DFT results

Formula	Space group	Case	Theory	Remark	Result
Al$_{15}$SiP$_{12}$As$_{4}$	Imm2	-	SCAN+rVV10	doubtful	maximum site-projected spin moment 0.050 μ_B
Mo$_{2}$Ti$_{2}$S$_{7}$Te	P3m1	Bi$_{Ti}$ (3-fold site), 1 out of 8	MACE-MPA-0 (machine-learned potential)	doubtful: it includes the strain energy of another functional's geometry	substitution energy 3.61 eV